Computed values

Calculations on a missing O atom near the SiO₂-on-4H-SiC interface on the polar faces (model 3) (0.6 Å into the amorphous SiO2 from interface 2, the C face, (000-1), of 4H-SiC against SiO2, at a site bonded to 1 C + 1 Si) with HSE06 (remark: one site in one model; one charge is only metastable; not converged with the cell's size; this method missed its lab check) yield a vertical transition level for charge +2 to +1 above the VBM of 4H-SiC of 0.10 eV, a Franck-Condon shift in the final state of the +2 → +1 charge transition of 0.40 eV and a configuration-coordinate difference ΔQ between the +2 and +1 charge states of 1.0 amu^½ Å.